Hf2GeSiO8 (Cmm2)
functional: LDA
remark: doubtful: it includes the strain energy of another functional's geometry
formation enthalpy: -3.07 eV/atom

Ag2SnBr6 (Fm-3m)
functional: LDA
formation enthalpy: -0.48 eV/atom

CdZn4Se5 (R3m)
functional: GGA-PBEsol
formation enthalpy: -0.63 eV/atom

CrNbCN (R3m)
functional: vdW-DF
formation enthalpy: -0.65 eV/atom

Zr₃Mg (Pm3̄m)
functional: r²SCAN
remark: doubtful: it includes the strain energy of another functional's geometry
formation enthalpy: 0.04 eV/atom

Ba₂SrTi₃O₉ (Pm)
functional: r²SCAN+rVV10
remark: doubtful: it includes the strain energy of another functional's geometry
formation enthalpy: -3.54 eV/atom

HfSnO₄ (P4̄m2)
functional: GGA-PBE
remark: doubtful: it includes the strain energy of another functional's geometry
formation enthalpy: -2.41 eV/atom

AuAg₉InSn (P4mm)
functional: GGA-PBE
formation enthalpy: -0.02 eV/atom

Zr₃Ag₃Cd₂ (Pmm2)
functional: LDA
remark: doubtful: it includes the strain energy of another functional's geometry
formation enthalpy: -0.02 eV/atom

NaPS3 (C2/m)
functional: rev-vdW-DF2
remark: doubtful: it includes the strain energy of another functional's geometry
formation enthalpy: -0.66 eV/atom

In₄GaAsSb₄ (R3m)
functional: LDA
remark: doubtful: it includes the strain energy of another functional's geometry
formation enthalpy: -0.06 eV/atom

CdIn₄As₄S (R3m)
functional: MACE-MPA-0 (machine-learned potential)
formation enthalpy: -0.32 eV/atom

Cd5S4Te (R-3m)
functional: LAK
remark: doubtful: it includes the strain energy of another functional's geometry
formation enthalpy: -0.65 eV/atom

kappa-Fe₃AlC (Pm3̄m)
functional: r²SCAN
remark: doubtful: it includes the strain energy of another functional's geometry
formation enthalpy: 0.02 eV/atom

MoSTe (P6₃mc)
functional: LDA
formation enthalpy: -0.64 eV/atom

Sn₅S₂SeTe₂ (I4mm)
functional: optB88-vdW
formation enthalpy: -0.40 eV/atom